Calculated properties

At the r2SCAN meta-GGA level, AcFeO6Br [P312, #149] shows a formation energy per atom of -1.3 eV/atom.
At the PET-MAD-S 1.6 (machine-learned potential) level, CsTaBr6 [R-3, #148] shows a formation energy per atom of -1.5 eV/atom.
At the PET-OMat-S (machine-learned potential) level, Hf4V5 [I4/mmm, #139] shows a formation energy per atom of 0.2 eV/atom.
According to HSE06 hybrid DFT, W2MoCo3 [Pmm2, #25] has a formation energy per atom of 0.6 eV/atom.
According to SevenNet-l3i5 (machine-learned potential), BaCu3O4 [Pm-3n, #223] has a formation energy per atom of -0.9 eV/atom.
At the DFT (PBEsol) level, Zr6CuGa2 [P-62m, #189] shows a formation energy per atom of -0.3 eV/atom.
According to r2SCAN meta-GGA, Lu2Mo2C3 [C2/m] has a formation energy per atom of -0.5 eV/atom.
At the r2SCAN meta-GGA level, MoNi7 [Fm-3m] shows a formation energy per atom of 0.1 eV/atom.
At the PET-OMat-S (machine-learned potential) level, Nb2TiMo [P4/mmm, #123] shows a formation energy per atom of 0.0 eV/atom.
At the DFT-LDA level, Mg2CuInSe4 [P1, #1] (ordered P1 structure with 54% unlike-atom pairs) (remark: doubtful: it includes the strain energy of another functional's geometry) shows a formation energy per atom of -0.8 eV/atom.
According to DFT (PBEsol), ordered TlRbTe0.5Se0.5 [C2/c, #15] has a formation energy per atom of -0.6 eV/atom.
According to DFT-LDA, AgHgAl2O4 [P-6m2] has a formation energy per atom of -2.3 eV/atom.
At the HSE06 hybrid DFT level, Sc2CuGe3 [P-6m2, #187] shows a formation energy per atom of -0.5 eV/atom.
According to rSCAN, RbTlSc2S4 [P-6m2, #187] (remark: doubtful: it includes the strain energy of another functional's geometry) has a formation energy per atom of -1.8 eV/atom.
At the DFT-LDA level, WTi5ZrN7 [R3m, #160] (remark: doubtful: it includes the strain energy of another functional's geometry) shows a formation energy per atom of -2.1 eV/atom.
At the MACE-MPA-0 (machine-learned potential) level, CoNi4Fe3 [I4/mmm, #139] shows a formation energy per atom of -0.1 eV/atom.
At the RPA@r2SCAN level, SrCu2O3 [Cmmm, #65] shows a formation energy per atom of -1.5 eV/atom.
According to DFT-LDA, TaNbSe5 [P4/nmm, #129] (remark: doubtful: it includes the strain energy of another functional's geometry) has a formation energy per atom of -0.3 eV/atom.
At the DFT-LDA level, CoNi4Au3 [Cmmm, #65] shows a formation energy per atom of 0.1 eV/atom.
According to BEEF-vdW, Cd4Sb2Se [I4/mmm, #139] has a formation energy per atom of 0.1 eV/atom.
At the MACE-MPA-0 (machine-learned potential) level, BaSiP2O8 [C2/m] shows a formation energy per atom of -2.8 eV/atom.
At the HSE06 hybrid DFT level, Nb2Fe3Sn2 [R3m, #160] shows a formation energy per atom of 0.3 eV/atom.
According to PET-MAD-S 1.6 (machine-learned potential), ZrSeTe [P3m1, #156] (remark: doubtful: it includes the strain energy of another functional's geometry) has a formation energy per atom of -1.3 eV/atom.
According to r2SCAN meta-GGA, Re3Fe7Ni2Pd2 [P4mm, #99] (remark: doubtful: it includes the strain energy of another functional's geometry) has a formation energy per atom of 0.1 eV/atom.
At the DFT (PBEsol) level, IrRhSn4 [P4/mmm, #123] shows a formation energy per atom of -0.4 eV/atom.
At the optB86b-vdW level, FeAl2B2 [P4/mbm] shows a formation energy per atom of -0.2 eV/atom.
According to DFT (PBEsol), Sc5AsSe4 [Immm, #71] has a formation energy per atom of -1.7 eV/atom.
According to HSE06 hybrid DFT, V6AlSn [P-3, #147] (remark: doubtful: it includes the strain energy of another functional's geometry) has a formation energy per atom of -0.2 eV/atom.
At the SevenNet-l3i5 (machine-learned potential) level, USn [Pm-3m, #221] shows a formation energy per atom of 0.1 eV/atom.
According to TM, Hf2NbTe6 [C2/m, #12] (remark: doubtful: it includes the strain energy of another functional's geometry) has a formation energy per atom of -0.7 eV/atom.
At the SevenNet-0+D3(BJ) (machine-learned potential) level, C10H8FNO2S [P-1, #2] shows a formation energy per atom of -0.2 eV/atom.
At the vdW-DF-cx level, Sc5Ir6Al [Immm, #71] (remark: doubtful: it includes the strain energy of another functional's geometry) shows a formation energy per atom of -1.1 eV/atom.